Relaxed structures from a DFT study of these cases:
- a top Zr atom (originally bonded to 6 O) carrying 3 OCH3 (the surface has 3 H on its O atoms) on bare monoclinic ZrO2(-111)
- a top Zr atom (originally bonded to 6 O) carrying 4 OCH3 (the surface has 4 H on its O atoms) on bare monoclinic ZrO2(-111)
- the reaction Zr(OCH3)3* + CH3OH(g) → Zr(OCH3)4* + H* (on O) at a top Zr atom (originally bonded to 6 O) on bare monoclinic ZrO2(-111)
- the reaction Zr(OCH3)4* + 4 H* (on O) → Zr vacancy holding 4 H + Zr(OCH3)4(g) at a top Zr atom (originally bonded to 6 O) on bare monoclinic ZrO2(-111)
- the reaction Zr* + 4 CH3OH(g) → Zr vacancy holding 4 H + Zr(OCH3)4(g) at a top Zr atom (originally bonded to 6 O) on bare monoclinic ZrO2(-111)
- the etch reaction ZrO2(s) + 4 CH3OH(g) → Zr(OCH3)4(g) + 2 H2O(g) of bulk ZrO2 (P21/c)

They can include metastable forms and reference structures, such as a clean host or a free molecule. Learned potentials proposed many of the starting structures, and made any amorphous part.

A slab (C4H16O76Zr36), relaxed in r2SCAN+rVV10 with the first 36 atoms held:
132
Lattice="11.9703 0 0 -4.9808 11.1149 0 0 0 27.5" pbc="T T F"
O 8.003 3.232 6
O 2.352 6.937 6
O -3.298 10.642 6
O 10.682 0.442 6.446
O 5.031 4.147 6.446
O -0.619 7.852 6.446
O 4.436 0.532 6.537
O -1.214 4.237 6.537
O 5.106 7.942 6.537
O 8.232 0.659 6.926
Zr 9.528 2.347 6.899
O 2.582 4.364 6.926
Zr 3.877 6.052 6.899
O -3.069 8.069 6.926
Zr -1.773 9.757 6.899
O 1.8 2.027 7.142
O 8.12 5.732 7.142
O 2.47 9.437 7.142
Zr 3.832 2.599 7.155
Zr -1.819 6.304 7.155
Zr 4.501 10.009 7.155
Zr 6.307 0.128 7.431
Zr 0.589 0.353 7.428
Zr 0.657 3.833 7.431
Zr 6.909 4.058 7.428
Zr 6.976 7.538 7.431
Zr 1.258 7.763 7.428
O 5.876 2.143 7.948
O 0.226 5.848 7.948
O 6.546 9.553 7.948
O -0.562 2.257 8.149
O 5.758 5.962 8.149
O 0.108 9.667 8.149
O 8.593 3.098 8.498
O 2.943 6.803 8.498
O -2.708 10.508 8.498
O 3.765 2.945 9.122
O -1.888 6.629 9.144
O 4.421 10.356 9.137
O 6.689 0.191 9.511
O 1.03 3.918 9.519
O 7.364 7.581 9.513
O 0.241 0.319 9.74
O 6.567 4.016 9.74
O 0.941 7.735 9.724
Zr -0.125 5.774 10.042
Zr 6.223 9.485 10.041
Zr 5.561 2.055 10.058
O 4.259 0.463 10.269
O -1.378 4.173 10.308
Zr 6.061 5.975 10.303
O 4.947 7.875 10.262
Zr 0.393 9.703 10.277
Zr -0.283 2.314 10.375
Zr 2.985 7.313 10.477
O -1.563 9.13 10.548
Zr -2.709 10.97 10.497
O 9.743 1.724 10.558
Zr 8.605 3.55 10.551
O 4.08 5.442 10.567
Zr 2.8 3.848 10.711
Zr 8.44 0.188 10.788
Zr -2.864 7.565 10.77
O 1.79 1.871 11.078
O 8.136 5.55 11.145
O 2.486 9.314 11.123
O 7.293 1.981 11.275
O 1.651 5.709 11.286
O -4.004 9.386 11.252
O 4.516 2.976 11.591
O -1.023 6.741 11.635
O 5.237 10.412 11.611
O 0.424 10.084 12.327
O 6.058 6.337 12.359
O -0.277 2.645 12.465
O 3.282 7.343 12.625
O 8.954 3.545 12.718
O -2.42 10.993 12.662
O 2.448 3.745 12.828
O -3.183 7.472 12.839
O 8.203 0.126 12.94
Zr 1.426 1.728 13.24
Zr 7.858 5.382 13.343
Zr 2.188 9.218 13.281
Zr 2.03 5.745 13.357
O 6.395 3.905 13.527
O 6.326 8.815 13.55
O 5.641 1.497 13.556
Zr 4.452 3.275 13.56
Zr -1.054 7.109 13.592
Zr -3.62 9.382 13.572
Zr 5.24 10.599 13.576
O 0.249 0.081 13.747
Zr 7.603 2.116 13.729
O 1.002 7.611 13.741
Zr 5.063 7.212 13.821
Zr -0.593 10.987 13.794
O 0.147 5.247 13.9
O -1.54 9.077 14.214
O 3.278 1.696 14.318
Zr -1.288 3.723 14.251
O 3.885 5.377 14.275
O -2.266 5.646 14.257
O 3.973 9.099 14.36
O 9.925 1.485 14.531
O 0.623 2.671 14.917
O 6.742 6.44 14.914
O 1.081 10.187 14.864
O 8.395 3.676 15.041
H 7.258 7.197 15.3
H 1.586 10.947 15.291
O -3.914 8.766 15.52
O 7.24 1.242 15.565
C 10.185 1.048 15.874
H 11.256 0.868 16.002
H -3.112 8.718 16.048
H 9.622 0.127 16.1
C 1.285 2.909 16.145
H 1.743 3.909 16.149
O -1.175 4.087 16.206
H 7.784 1.4 16.338
H 2.074 2.171 16.296
C 7.965 3.992 16.345
H 6.871 3.968 16.399
H 9.887 1.811 16.597
H 8.3 4.995 16.615
H -1.54 6.076 16.622
H 0.571 2.87 16.968
C -0.96 5.211 16.987
H 0.102 5.503 16.999
H 8.375 3.295 17.085
H -1.267 5.031 18.026
